Calculated properties

With AM05, we obtain for rhombohedral NiHfO$_3$ (R-3, no. 148) (at the lattice parameters of NiTiO$_3$) a highest spin moment of any atom of 1.525 Bohr magnetons.

Calculations on trigonal K$_{14}$Mn$_2$O$_9$ (P-3, no. 147) with r2SCAN yield a highest spin moment of any atom of 4.400 Bohr magnetons.

Calculations on a sheet of cobalt(II) bromide (biaxial strain ε$_∥$ = +3%) with PBE yield a highest spin moment of any atom of 2.408 Bohr magnetons.

Calculations on tetragonal CdCuF$_4$ (P4/mmm, no. 123) with LDA+U (remark: not the ground state) yield a highest spin moment of any atom of 0.644 Bohr magnetons.

With PBE, we obtain for hexagonal Y$_3$Cr$_7$B$_2$ (P6$_3$/mmc, no. 194) a highest spin moment of any atom of 0.710 Bohr magnetons.

Calculations on rhombohedral MgNiTi$_2$O$_6$ (R3, no. 146) (+2% isotropic strain within the (0001) plane) with PBEsol yield a highest spin moment of any atom of 1.504 Bohr magnetons, a strain energy of 9.523 meV per atom and an average in-plane stress (tensile positive) of 7.628 GPa.

With LDA, we obtain for cubic Mg$_3$NiO$_4$ (Pm-3m, no. 221) (remark: not the ground state; doubtful) a highest spin moment of any atom of 0.147 Bohr magnetons.

Calculations on EuNi2Ge2 (I4/mmm) (-1.5% uniaxial strain along [110], other dimensions held) with PBE yield a highest spin moment of any atom of 6.445 Bohr magnetons, a strain energy of 1.919 meV per atom and a uniaxial tensile stress (negative in compression) of -2.159 GPa.

Calculations on tetragonal K$_4$Na$_2$Ni$_2$O$_5$ (P4$_2$/mnm, no. 136) with r2SCAN yield a highest spin moment of any atom of 1.390 Bohr magnetons.

With PBE+U, we obtain for Lu4Mn3O10 (I4/mmm) a highest spin moment of any atom of 4.100 Bohr magnetons.

Calculations on hexagonal BaMnS$_3$ (P6$_3$/mmc, no. 194) with PBE yield a highest spin moment of any atom of 2.798 Bohr magnetons.

With r2SCAN, we obtain for cubic VFeSb (F-43m, no. 216) (at the lattice parameters of NbFeSb) a highest spin moment of any atom of 0.000 Bohr magnetons, a Hill-averaged Poisson ratio of 0.212, a longitudinal acoustic velocity (polycrystalline average) of 4.390 km/s, an isotropic aggregate V$_S$ of 2.654 km/s and a Debye temperature (elastic) of 337.5 K.

Calculations on orthorhombic TiVO$_4$ (Pmn2$_1$, no. 31) with HSE06 yield a highest spin moment of any atom of 0.818 Bohr magnetons.

With PBE+U, we obtain for monoclinic RbGdPdO$_3$ (C2/m, no. 12) a highest spin moment of any atom of 6.840 Bohr magnetons.

Calculations on NaCrO2 (C2/m) with HSEsol yield a highest spin moment of any atom of 2.844 Bohr magnetons.

Calculations on monoclinic FeTl$_2$F$_8$ (P2$_1$/c, no. 14) with PBE+U yield a highest spin moment of any atom of 4.400 Bohr magnetons.

Calculations on a sheet of chromium(III) chloride (biaxial strain ε$_∥$ = +1.5%) with LDA yield a highest spin moment of any atom of 2.685 Bohr magnetons.

Calculations on tetragonal Ti$_3$Zn$_5$ (P4/mmm, no. 123) with PBEsol (remark: doubtful) yield a highest spin moment of any atom of 0.198 Bohr magnetons.

With PBEsol, we obtain for Mo2ReS6 (P3m1) (at 2 GPa) (remark: doubtful) a highest spin moment of any atom of 0.000 Bohr magnetons.

In the lab, MnS (α, Fm-3m) shows an ordered moment of 5 μB (for Mn, 4.2 K). With HSE06, we obtain for tetragonal manganese sulfide (I-4m2, no. 119) a highest spin moment of any atom of 4.375 Bohr magnetons.

Calculations on CdNi3O4 (Pm-3m) (-0.5% uniaxial strain along [111]) with LDA (remark: doubtful) yield a highest spin moment of any atom of 0.000 Bohr magnetons.

With PBEsol, we obtain for monoclinic MnZnS$_2$ (Cm, no. 8) (-0.75% isotropic strain within the (001) plane) a highest spin moment of any atom of 3.973 Bohr magnetons, a strain energy of 0.777 meV per atom and an average in-plane stress (tensile positive) of -0.795 GPa.

With PBE, we obtain for hexagonal Hf$_9$W$_3$CrAs (P6$_3$/mmc, no. 194) a highest spin moment of any atom of 0.000 Bohr magnetons.

Calculations on rhombohedral Sb$_2$FeGaO$_6$ (R3, no. 146) with PBE yield a highest spin moment of any atom of 4.117 Bohr magnetons.